Simulation summary

According to DFT (r2SCAN), Ba2ZnO3 [C2/c] has a theoretical band gap of 3.44 eV.
According to hybrid DFT (HSE06), CdHgS2 [C2] (+2.4% biaxial strain in the (010) plane, other dimensions held) has a theoretical band gap of 1.64 eV.
According to DFT (PBEsol), Ga2PN [Cm] has a theoretical band gap of 0.00 eV.
At the AM05 level, ordered Ba0.5Sr0.5SO4 [R-3] shows a theoretical band gap of 6.03 eV.
At the r2SCAN+rVV10 level, YAl2Ga2N5 [R3m] (on the lattice of ScAl2Ga2N5) shows a theoretical band gap of 2.67 eV.
At the HISS level, MgBeZnSe3 [P3m1] (+1.2% shear strain between [1-100] and [0001]) shows a theoretical band gap of 3.67 eV.
At the DFT (r2SCAN) level, CsRbH2S2 [Pm] (+1.5% biaxial strain in the (100) plane, other dimensions held) shows a theoretical band gap of 3.54 eV.
At the DFT (LDA) level, LaYO2H2 [P-4m2] (2 + 2 superlattice) shows a theoretical band gap of 2.92 eV.
At the B1WC level, half-Heusler TiPtGe [F-43m] shows a theoretical band gap of 1.80 eV.
According to HSE12, TlCu3O2 [P2] has a theoretical band gap of 1.02 eV.
According to hybrid DFT (HSE06), CaAg2GeS4 [I222] (-0.75% uniaxial strain along [100]) has a theoretical band gap of 1.34 eV.
According to DFT (PBEsol), HfSc3Ga4Sb4 [I4mm] (on the lattice of HfTi3Ga4Sb4) has a theoretical band gap of 0.00 eV.
Experiment gives unstrained MgTe (β, wurtzite, P63mc) a band gap of 3.49 eV (direct). At the hybrid DFT (HSE06) level, wurtzite MgTe [P63mc] (+3% shear strain between [11-20] and [0001]) shows a theoretical band gap of 3.24 eV.
According to r2SCAN+rVV10, TaNbTiSnS8 [P-1] has a theoretical band gap of 0.00 eV.
According to HSE12, HfAuIn [F-43m] has a theoretical band gap of 0.70 eV.
According to hybrid DFT (HSE06), Ba2CN2Cl2 [C2/m] has a theoretical band gap of 5.16 eV.